Computed values

Au5Al in C2/m | r²SCAN | calculated electronic band gap 0.00 eV
Sm3Pt8Ge3 in C2/m | r²SCAN (remark: 4f levels left out) | calculated electronic band gap 0.00 eV
Cd3ZnS4 in P-43m | DD-r2SCANH with spin-orbit coupling | calculated electronic band gap 2.82 eV
Pb₁₅Tm₈SnSb₈O₄₈ in P1 | DD-RSH-CAM (remark: 4f levels left out) | calculated electronic band gap 4.08 eV
Cd₈Si₉Sb₁₅ in C2, no spin | HSEsol | calculated electronic band gap 0.00 eV
Sr4Ti5Si4O22 in C2/m | HSE06 | calculated electronic band gap 3.58 eV
InAl₂P₃ (indium aluminum phosphide) in Cc | DD-RSH-CAM with spin-orbit coupling | calculated electronic band gap 2.44 eV
Ti₃Br (titanium bromide) in Cmcm, no spin | r²SCAN | calculated electronic band gap 0.00 eV